formula & symmetry & system & functional & remark & result \\
\hline
K2HgTe2 & C2/m & - & HSE06 hybrid DFT & doubtful: it includes the strain energy of another functional's geometry & energy of formation -0.8 eV/atom \\
BaPd$_{2}$Ag$_{4}$(100) slab & I4/mmm & 7.0 Å film & HSE06 hybrid DFT & - & work function 3.6 eV \\